Calculated properties

We ran r2SCAN+rVV10 shifted to the HSE06 gap on C₁₆H₂₀MnN₈O₆ (P-1) and found that its index of refraction at 589 nm for light polarized 37° from the c-axis is 1.46, its refractive index at 589 nm for light polarized at 41° to a is 1.68 and its refractive index at 589 nm in a direction 25° from the b axis is 1.83.